Simulation summary

Compound & Symmetry & Method & Result & observed \\
\hline
MgNa$_5$SbSn & P$\bar{6}$m2 & derived from G0W0 from r2SCAN (with r2SCAN's spin-orbit coupling added) & theoretical mismatch between 0.8 eV and the gap by G0W0 with spin-orbit coupling 0.15 eV & - \\
wurtzite zinc selenide & - & LDA & theoretical least direct gap 1.29 eV & band gap 2.8 eV (wurtzite, 300 K, direct) \\
CuHfNaSe$_3$ & Cmcm & r2SCAN & mean electron effective mass 0.53 m_e & - \\
Cs$_2$I$_6$SbTl & Fm$\bar{3}$m & r2SCAN, averaged at 300 K & mean hole mass 0.14 mₑ & - \\
AgO$_3$Ra$_2$ & C2/m & r2SCAN & volume 20 Å³/atom & - \\
Tl2HgBr4 & P4/mmm & r2SCAN+rVV10 & net magnetic moment 0.0 μB/atom & - \\
Si$_3$Th$_2$Zn & Imm2 & r2SCAN & density 8.18 g/cm³; cohesive energy 5.21 eV/atom; states at Fermi level 0.59 per eV per atom & - \\
CaIrH3 & Pm-3m & phonons alone in PBEsol, at 300 K & mean free path of electrons at 300 K 48.9 nm & - \\